DFT results

GaPO₄ (space group I4̄, tetragonal) by DFT (r2SCAN) => magnetic moment 0.00 μB/atom
LiAu3S2 (space group Pccm) by r²SCAN+rVV10 => magnetic moment 0.00 μB/atom